HSE06 on r2SCAN geometries predicts that the P42/mnm phase of SnO₂ containing 1.1×10²¹ selenium atoms per cm³ in place of 2.08% of its oxygen atoms (periodic array of neutral dopants, at the undoped r2SCAN lattice, site symmetry m, no spin-orbit coupling) (remark: not checked against measurements; another form is close in energy, and other methods may prefer it) has a calculated mean energy of the lowest impurity band in the gap (above the valence band edge) of 0.49 eV, a calculated bottom of the lowest impurity band in the gap (above the valence band edge) of 0.43 eV, a calculated top of the lowest impurity band in the gap (above the valence band edge) of 0.57 eV, a filling of the lowest impurity band in the gap of 100 %, a share on Se of the lowest impurity band in the gap of 27 % and a share on Se's neighbors of the lowest impurity band in the gap of 11 %. DFT-r2SCAN gives 4H-SiC (space group P6₃mc) in which Ge replaces 6.25% of the C atoms (3.0×10²¹ cm⁻³) (neutral dopant in a periodic supercell, hexagonal site with 4 Si neighbors, undoped r2SCAN lattice parameters, 3m site symmetry, without SOC) (remark: not checked against measurements; another form is close in energy, and other methods may prefer it; the valence band edge is ill-defined) a calculated mean energy of the lowest impurity band in the gap (above the valence band edge) of 0.18 eV, a calculated bottom of the lowest impurity band in the gap (above the valence band edge) of -0.23 eV, a calculated top of the lowest impurity band in the gap (above the valence band edge) of 1.51 eV, a filling of the lowest impurity band in the gap of 100 %, a share on Ge of the lowest impurity band in the gap of 29 % and a share on Ge's neighbors of the lowest impurity band in the gap of 22 %. TASK on r2SCAN+rVV10 geometries predicts that N-doped 2H-MoSe₂ (P63/mmc, 6.25% of Se sites substituted, 2.0×10²¹ cm⁻³) (ordered uncharged dopants in a bulk layered crystal, r2SCAN+rVV10-optimized lattice of the undoped material, spin-orbit effects ignored) (remark: not checked against measurements; its carriers are neither clearly free nor bound; the valence band edge is ill-defined) has a calculated mean energy of the lowest impurity band in the gap (above the valence band edge) of 0.08 eV, a calculated bottom of the lowest impurity band in the gap (above the valence band edge) of -0.35 eV, a calculated top of the lowest impurity band in the gap (above the valence band edge) of 1.13 eV, a filling of the lowest impurity band in the gap of 50 %, a share on N of the lowest impurity band in the gap of 9.0 % and a share on N's neighbors of the lowest impurity band in the gap of 64 %. HSE06 on r2SCAN geometries predicts that C2/m β-Ga₂O₃ with 2.78% S-for-O substitution (1.6×10²¹ dopants per cm³) (periodic array of neutral dopants, site beside 3 Ga (1 of them tetrahedral), at the undoped r2SCAN lattice, no spin-orbit coupling) (remark: not checked against measurements; the valence band edge is ill-defined) has a calculated mean energy of the lowest impurity band in the gap (above the valence band edge) of 0.10 eV, a calculated bottom of the lowest impurity band in the gap (above the valence band edge) of 0.02 eV, a calculated top of the lowest impurity band in the gap (above the valence band edge) of 0.35 eV, a filling of the lowest impurity band in the gap of 100 %, a share on S of the lowest impurity band in the gap of 22 % and a share on S's neighbors of the lowest impurity band in the gap of 9 %. TASK on r2SCAN geometries gives 4H-SiC (space group P6₃mc) in which Ge replaces 2.78% of the C atoms (1.3×10²¹ cm⁻³) (periodically repeated neutral dopants, k site coordinated by 4 Si, r2SCAN lattice constants of the pristine host, site symmetry 3m, no SOC) (remark: not checked against measurements; another form is close in energy, and other methods may prefer it; the valence band edge is ill-defined) a calculated mean energy of the lowest impurity band in the gap (above the valence band edge) of 0.19 eV, a calculated bottom of the lowest impurity band in the gap (above the valence band edge) of -0.07 eV, a calculated top of the lowest impurity band in the gap (above the valence band edge) of 0.73 eV, a filling of the lowest impurity band in the gap of 100 %, a share on Ge of the lowest impurity band in the gap of 26 % and a share on Ge's neighbors of the lowest impurity band in the gap of 17 %. HSE06 on r2SCAN geometries predicts that 3C-SiC (F-43m) with Bi on 6.25% of the C sites (3.0×10²¹ cm⁻³) (periodic array of neutral dopants, at the undoped r2SCAN lattice, no spin-orbit coupling) (remark: not checked against measurements; its carriers are neither clearly free nor bound; the valence band edge is ill-defined) has a calculated mean energy of the lowest impurity band in the gap (above the valence band edge) of 0.20 eV, a calculated bottom of the lowest impurity band in the gap (above the valence band edge) of -0.09 eV, a calculated top of the lowest impurity band in the gap (above the valence band edge) of 0.90 eV, a filling of the lowest impurity band in the gap of 100 %, a share on Bi of the lowest impurity band in the gap of 33 % and a share on Bi's neighbors of the lowest impurity band in the gap of 17 %. LAK on r2SCAN geometries predicts that InGaZnO₄ in the R3m structure with 6.25% Se occupancy of the O positions (dopant density 3.1×10²¹ cm⁻³) (crystal with Ga and Zn in separate layers, periodic array of neutral dopants, site beside 1 Ga and 3 Zn, at the undoped r2SCAN lattice, site symmetry 3m, no spin-orbit coupling) (remark: not checked against measurements; another form is close in energy, and other methods may prefer it; the valence band edge is ill-defined) has a calculated mean energy of the lowest impurity band in the gap (above the valence band edge) of 0.16 eV, a calculated bottom of the lowest impurity band in the gap (above the valence band edge) of 0.01 eV, a calculated top of the lowest impurity band in the gap (above the valence band edge) of 0.65 eV, a filling of the lowest impurity band in the gap of 100 %, a share on Se of the lowest impurity band in the gap of 30 % and a share on Se's neighbors of the lowest impurity band in the gap of 19 %. HSE06 on r2SCAN geometries predicts that 4H-SiC (P63mc) with Te on 2.78% of the C sites (1.3×10²¹ cm⁻³) (periodic array of neutral dopants, site beside 4 Si (hexagonal), at the undoped r2SCAN lattice, site symmetry m, no spin-orbit coupling) (remark: not checked against measurements; another form is close in energy, and other methods may prefer it; the valence band edge is ill-defined) has a calculated mean energy of the lowest impurity band in the gap (above the valence band edge) of 0.22 eV, a calculated bottom of the lowest impurity band in the gap (above the valence band edge) of -0.14 eV, a calculated top of the lowest impurity band in the gap (above the valence band edge) of 0.53 eV, a filling of the lowest impurity band in the gap of 100 %, a share on Te of the lowest impurity band in the gap of 27 % and a share on Te's neighbors of the lowest impurity band in the gap of 8 %. LAK on r2SCAN geometries predicts that 4H-SiC (space group P6₃mc) in which Sn replaces 2.78% of the C atoms (1.3×10²¹ cm⁻³) (neutral dopant in a periodic supercell, hexagonal site with 4 Si neighbors, undoped r2SCAN lattice parameters, 3m site symmetry, without SOC) (remark: not checked against measurements; another form is close in energy, and other methods may prefer it; the valence band edge is ill-defined) has a calculated mean energy of the lowest impurity band in the gap (above the valence band edge) of 0.42 eV, a calculated bottom of the lowest impurity band in the gap (above the valence band edge) of 0.19 eV, a calculated top of the lowest impurity band in the gap (above the valence band edge) of 0.53 eV, a filling of the lowest impurity band in the gap of 100 %, a share on Sn of the lowest impurity band in the gap of 35 % and a share on Sn's neighbors of the lowest impurity band in the gap of 23 %. DFT-r2SCAN gives heavily selenium-doped ZnO (P63mc, 6.25% of the oxygen replaced, 2.6×10²¹ dopant atoms/cm³) (periodically doped with neutral impurities, r2SCAN cell parameters from before doping, excluding SOC) (remark: not checked against measurements; the valence band edge is ill-defined) a calculated mean energy of the lowest impurity band in the gap (above the valence band edge) of 0.09 eV, a calculated bottom of the lowest impurity band in the gap (above the valence band edge) of -0.10 eV, a calculated top of the lowest impurity band in the gap (above the valence band edge) of 0.66 eV, a filling of the lowest impurity band in the gap of 100 %, a share on Se of the lowest impurity band in the gap of 26 % and a share on Se's neighbors of the lowest impurity band in the gap of 22 %. DFT-r2SCAN predicts that 3C-SiC (space group F-43m) doped with 3.0×10²¹ cm⁻³ Sn occupying 6.25% of the C sites (periodically doped with neutral impurities, r2SCAN cell parameters from before doping, excluding SOC) (remark: not checked against measurements; the doped cell is a semimetal; the valence band edge is ill-defined) has a calculated mean energy of the lowest impurity band in the gap (above the valence band edge) of 0.43 eV, a calculated bottom of the lowest impurity band in the gap (above the valence band edge) of 0.20 eV, a calculated top of the lowest impurity band in the gap (above the valence band edge) of 1.04 eV, a filling of the lowest impurity band in the gap of 100 %, a share on Sn of the lowest impurity band in the gap of 35 % and a share on Sn's neighbors of the lowest impurity band in the gap of 22 %. HSE06 on r2SCAN geometries predicts that 4H-SiC (space group P6₃mc) in which Te replaces 6.25% of the C atoms (3.0×10²¹ cm⁻³) (neutral dopant in a periodic supercell, hexagonal site with 4 Si neighbors, undoped r2SCAN lattice parameters, 3m site symmetry, without SOC) (remark: not checked against measurements; another form is close in energy, and other methods may prefer it; the valence band edge is ill-defined) has a calculated mean energy of the lowest impurity band in the gap (above the valence band edge) of 0.42 eV, a calculated bottom of the lowest impurity band in the gap (above the valence band edge) of -0.70 eV, a calculated top of the lowest impurity band in the gap (above the valence band edge) of 1.16 eV, a filling of the lowest impurity band in the gap of 100 %, a share on Te of the lowest impurity band in the gap of 41 % and a share on Te's neighbors of the lowest impurity band in the gap of 14 %.